First-principles data

We ran r2SCAN on MgZn7Se8 (F-43m) and found that its conduction band edge slope dE_c/dT at 300 K with fixed lattice parameters is -0.16 meV/K, its zero-point renormalization of the conduction band minimum at fixed lattice parameters is -29 meV and its CBM renormalization at 300 K without thermal expansion is -66 meV.
When Cd3HgTe4 (P-43m) is calculated with r2SCAN, the temperature derivative of the valence band maximum energy at 300 K without thermal expansion is 0.10 meV/K, the zero-point shift ΔE_VBM without lattice expansion is 17 meV and the valence band edge shift at 300 K (fixed lattice) is 39 meV.